r2SCAN+rVV10 run on amorphous Zr58Al37Ti5 oxide (remark: a learned potential made the glass) finished: harmonic vibrational heat capacity per unit mass at 500 K = 0.650 J g⁻¹ K⁻¹, harmonic vibrational heat capacity per unit mass at 600 K = 0.675 J g⁻¹ K⁻¹
r2SCAN+rVV10 run on B₀.₅Si₀.₅ glass (2.318 g/cm3) (remark: a learned potential made the glass) finished: harmonic vibrational heat capacity per unit mass at 100 K = 0.273 J g⁻¹ K⁻¹, harmonic vibrational heat capacity per unit mass at 150 K = 0.470 J g⁻¹ K⁻¹, harmonic vibrational heat capacity per unit mass at 200 K = 0.636 J g⁻¹ K⁻¹, harmonic vibrational heat capacity per unit mass at 250 K = 0.767 J g⁻¹ K⁻¹, harmonic vibrational heat capacity per unit mass at room temperature = 0.869 J g⁻¹ K⁻¹, harmonic vibrational heat capacity per unit mass at 400 K = 1.01 J g⁻¹ K⁻¹
r2SCAN meta-GGA run on Co₅₇B₃₂P₁₁ glass (remark: a learned potential made the glass) finished: harmonic vibrational heat capacity per unit mass at 100 K = 0.214 J g⁻¹ K⁻¹, harmonic vibrational heat capacity per unit mass at 150 K = 0.327 J g⁻¹ K⁻¹, harmonic vibrational heat capacity per unit mass at 200 K = 0.405 J g⁻¹ K⁻¹, harmonic vibrational heat capacity per unit mass at 250 K = 0.459 J g⁻¹ K⁻¹, harmonic vibrational heat capacity per unit mass at room temperature = 0.496 J g⁻¹ K⁻¹, harmonic vibrational heat capacity per unit mass at 400 K = 0.541 J g⁻¹ K⁻¹
r2SCAN+rVV10 run on amorphous Zn75Si25 oxide (remark: a learned potential made the glass) finished: harmonic vibrational heat capacity per unit mass at 500 K = 0.644 J g⁻¹ K⁻¹, harmonic vibrational heat capacity per unit mass at 600 K = 0.669 J g⁻¹ K⁻¹
r2SCAN+rVV10 run on Al₂O₃-doped La₂O₃ glass (11 mol% Al₂O₃) (remark: a learned potential made the glass) finished: harmonic vibrational heat capacity per unit mass at 100 K = 0.180 J g⁻¹ K⁻¹, harmonic vibrational heat capacity per unit mass at 150 K = 0.250 J g⁻¹ K⁻¹, harmonic vibrational heat capacity per unit mass at 200 K = 0.296 J g⁻¹ K⁻¹, harmonic vibrational heat capacity per unit mass at 250 K = 0.327 J g⁻¹ K⁻¹, harmonic vibrational heat capacity per unit mass at room temperature = 0.348 J g⁻¹ K⁻¹, harmonic vibrational heat capacity per unit mass at 400 K = 0.373 J g⁻¹ K⁻¹
r2SCAN+rVV10 run on Te₅₂As₂₈Se₁₄Sb₆ glass (remark: a learned potential made the glass) finished: harmonic vibrational heat capacity per unit mass at 500 K = 0.233 J g⁻¹ K⁻¹, harmonic vibrational heat capacity per unit mass at 600 K = 0.234 J g⁻¹ K⁻¹
r2SCAN+rVV10 run on amorphous Ge29Te71 (remark: a learned potential made the glass) finished: harmonic vibrational heat capacity per unit mass at 100 K = 0.178 J g⁻¹ K⁻¹, harmonic vibrational heat capacity per unit mass at 150 K = 0.200 J g⁻¹ K⁻¹, harmonic vibrational heat capacity per unit mass at 200 K = 0.209 J g⁻¹ K⁻¹, harmonic vibrational heat capacity per unit mass at 250 K = 0.214 J g⁻¹ K⁻¹, harmonic vibrational heat capacity per unit mass at room temperature = 0.217 J g⁻¹ K⁻¹, harmonic vibrational heat capacity per unit mass at 400 K = 0.220 J g⁻¹ K⁻¹
r2SCAN+rVV10 run on amorphous Ti65Ga13La12Hf10 oxide (remark: a learned potential made the glass) finished: harmonic vibrational heat capacity per unit mass at 100 K = 0.196 J g⁻¹ K⁻¹, harmonic vibrational heat capacity per unit mass at 150 K = 0.306 J g⁻¹ K⁻¹, harmonic vibrational heat capacity per unit mass at 200 K = 0.394 J g⁻¹ K⁻¹, harmonic vibrational heat capacity per unit mass at 250 K = 0.459 J g⁻¹ K⁻¹, harmonic vibrational heat capacity per unit mass at room temperature = 0.508 J g⁻¹ K⁻¹, harmonic vibrational heat capacity per unit mass at 400 K = 0.570 J g⁻¹ K⁻¹
r2SCAN meta-GGA run on amorphous Co71Ta18P11 (remark: a learned potential made the glass) finished: harmonic vibrational heat capacity per unit mass at 500 K = 0.310 J g⁻¹ K⁻¹, harmonic vibrational heat capacity per unit mass at 600 K = 0.313 J g⁻¹ K⁻¹
r2SCAN+rVV10 run on amorphous Si82B18 oxide (remark: a learned potential made the glass; the cells have voids) finished: harmonic vibrational heat capacity per unit mass at 100 K = 0.274 J g⁻¹ K⁻¹, harmonic vibrational heat capacity per unit mass at 150 K = 0.422 J g⁻¹ K⁻¹, harmonic vibrational heat capacity per unit mass at 200 K = 0.550 J g⁻¹ K⁻¹, harmonic vibrational heat capacity per unit mass at 250 K = 0.658 J g⁻¹ K⁻¹, harmonic vibrational heat capacity per unit mass at room temperature = 0.752 J g⁻¹ K⁻¹, harmonic vibrational heat capacity per unit mass at 400 K = 0.898 J g⁻¹ K⁻¹
r2SCAN meta-GGA run on amorphous Co71P20B9 (remark: a learned potential made the glass) finished: harmonic vibrational heat capacity per unit mass at 500 K = 0.482 J g⁻¹ K⁻¹, harmonic vibrational heat capacity per unit mass at 600 K = 0.490 J g⁻¹ K⁻¹
r2SCAN+rVV10 run on C₀.₉₂H₀.₀₈ glass (3.156 g/cm3) (remark: a learned potential made the glass; the glass is under strong stress) finished: harmonic vibrational heat capacity per unit mass at 100 K = 0.0445 J g⁻¹ K⁻¹, harmonic vibrational heat capacity per unit mass at 150 K = 0.140 J g⁻¹ K⁻¹, harmonic vibrational heat capacity per unit mass at 200 K = 0.280 J g⁻¹ K⁻¹, harmonic vibrational heat capacity per unit mass at 250 K = 0.448 J g⁻¹ K⁻¹, harmonic vibrational heat capacity per unit mass at room temperature = 0.624 J g⁻¹ K⁻¹, harmonic vibrational heat capacity per unit mass at 400 K = 0.955 J g⁻¹ K⁻¹
r2SCAN+rVV10 run on Si₀.₄₉B₀.₃₇Al₀.₁₄O₀.₇₃N₀.₆₈ glass (remark: a learned potential made the glass) finished: harmonic vibrational heat capacity per unit mass at 500 K = 1.05 J g⁻¹ K⁻¹, harmonic vibrational heat capacity per unit mass at 600 K = 1.14 J g⁻¹ K⁻¹
r2SCAN+rVV10 run on Se₆₀Te₃₄Ge₆ glass (remark: a learned potential made the glass) finished: harmonic vibrational heat capacity per unit mass at 500 K = 0.258 J g⁻¹ K⁻¹, harmonic vibrational heat capacity per unit mass at 600 K = 0.260 J g⁻¹ K⁻¹
r2SCAN+rVV10 run on La₂O₃/Al₂O₃-doped Ta₂O₅ glass (12 mol% La₂O₃ and 11 mol% Al₂O₃) (remark: a learned potential made the glass) finished: harmonic vibrational heat capacity per unit mass at 100 K = 0.134 J g⁻¹ K⁻¹, harmonic vibrational heat capacity per unit mass at 150 K = 0.195 J g⁻¹ K⁻¹, harmonic vibrational heat capacity per unit mass at 200 K = 0.243 J g⁻¹ K⁻¹, harmonic vibrational heat capacity per unit mass at 250 K = 0.280 J g⁻¹ K⁻¹, harmonic vibrational heat capacity per unit mass at room temperature = 0.308 J g⁻¹ K⁻¹, harmonic vibrational heat capacity per unit mass at 400 K = 0.345 J g⁻¹ K⁻¹
r2SCAN+rVV10 run on SiO₂-TiO₂-Nb₂O₅ glass (molar ratio 45.9:36.5:17.6) (remark: a learned potential made the glass) finished: harmonic vibrational heat capacity per unit mass at 500 K = 0.747 J g⁻¹ K⁻¹, harmonic vibrational heat capacity per unit mass at 600 K = 0.783 J g⁻¹ K⁻¹
r2SCAN+rVV10 run on amorphous Si58Al42 oxynitride with 47% N (remark: a learned potential made the glass) finished: harmonic vibrational heat capacity per unit mass at 500 K = 0.981 J g⁻¹ K⁻¹, harmonic vibrational heat capacity per unit mass at 600 K = 1.04 J g⁻¹ K⁻¹
r2SCAN meta-GGA run on Zr₅₅Al₂₇Ni₁₈ glass (remark: a learned potential made the glass) finished: harmonic vibrational heat capacity per unit mass at 100 K = 0.225 J g⁻¹ K⁻¹, harmonic vibrational heat capacity per unit mass at 150 K = 0.286 J g⁻¹ K⁻¹, harmonic vibrational heat capacity per unit mass at 200 K = 0.316 J g⁻¹ K⁻¹, harmonic vibrational heat capacity per unit mass at 250 K = 0.332 J g⁻¹ K⁻¹, harmonic vibrational heat capacity per unit mass at room temperature = 0.342 J g⁻¹ K⁻¹, harmonic vibrational heat capacity per unit mass at 400 K = 0.352 J g⁻¹ K⁻¹
r2SCAN meta-GGA run on amorphous W50Ir40Au10 (remark: a learned potential made the glass; some cells are partly ordered) finished: harmonic vibrational heat capacity per unit mass at 100 K = 0.0983 J g⁻¹ K⁻¹, harmonic vibrational heat capacity per unit mass at 150 K = 0.115 J g⁻¹ K⁻¹, harmonic vibrational heat capacity per unit mass at 200 K = 0.122 J g⁻¹ K⁻¹, harmonic vibrational heat capacity per unit mass at 250 K = 0.126 J g⁻¹ K⁻¹, harmonic vibrational heat capacity per unit mass at room temperature = 0.128 J g⁻¹ K⁻¹, harmonic vibrational heat capacity per unit mass at 400 K = 0.130 J g⁻¹ K⁻¹
r2SCAN+rVV10 run on Ta₂O₅-HfO₂-Al₂O₃-ZrO₂ glass (molar ratio 27.8:38.9:11.1:22.2) (remark: a learned potential made the glass) finished: harmonic vibrational heat capacity per unit mass at 100 K = 0.131 J g⁻¹ K⁻¹, harmonic vibrational heat capacity per unit mass at 150 K = 0.199 J g⁻¹ K⁻¹, harmonic vibrational heat capacity per unit mass at 200 K = 0.253 J g⁻¹ K⁻¹, harmonic vibrational heat capacity per unit mass at 250 K = 0.294 J g⁻¹ K⁻¹, harmonic vibrational heat capacity per unit mass at room temperature = 0.325 J g⁻¹ K⁻¹, harmonic vibrational heat capacity per unit mass at 400 K = 0.366 J g⁻¹ K⁻¹
r2SCAN+rVV10 run on As₄₃Se₃₉Sb₁₈ glass (remark: a learned potential made the glass) finished: harmonic vibrational heat capacity per unit mass at 500 K = 0.289 J g⁻¹ K⁻¹, harmonic vibrational heat capacity per unit mass at 600 K = 0.290 J g⁻¹ K⁻¹
r2SCAN+rVV10 run on Se₆₈As₂₅Sn₇ glass (remark: a learned potential made the glass) finished: harmonic vibrational heat capacity per unit mass at 500 K = 0.303 J g⁻¹ K⁻¹, harmonic vibrational heat capacity per unit mass at 600 K = 0.305 J g⁻¹ K⁻¹
r2SCAN+rVV10 run on amorphous Hf67Mg33 oxynitride with 13% N (remark: a learned potential made the glass) finished: harmonic vibrational heat capacity per unit mass at 100 K = 0.127 J g⁻¹ K⁻¹, harmonic vibrational heat capacity per unit mass at 150 K = 0.194 J g⁻¹ K⁻¹, harmonic vibrational heat capacity per unit mass at 200 K = 0.248 J g⁻¹ K⁻¹, harmonic vibrational heat capacity per unit mass at 250 K = 0.288 J g⁻¹ K⁻¹, harmonic vibrational heat capacity per unit mass at room temperature = 0.318 J g⁻¹ K⁻¹, harmonic vibrational heat capacity per unit mass at 400 K = 0.355 J g⁻¹ K⁻¹
r2SCAN+rVV10 run on Si₀.₅₆Mg₀.₄₄O₁.₁₂N₀.₃ glass (remark: a learned potential made the glass) finished: harmonic vibrational heat capacity per unit mass at 100 K = 0.258 J g⁻¹ K⁻¹, harmonic vibrational heat capacity per unit mass at 150 K = 0.432 J g⁻¹ K⁻¹, harmonic vibrational heat capacity per unit mass at 200 K = 0.577 J g⁻¹ K⁻¹, harmonic vibrational heat capacity per unit mass at 250 K = 0.695 J g⁻¹ K⁻¹, harmonic vibrational heat capacity per unit mass at room temperature = 0.789 J g⁻¹ K⁻¹, harmonic vibrational heat capacity per unit mass at 400 K = 0.926 J g⁻¹ K⁻¹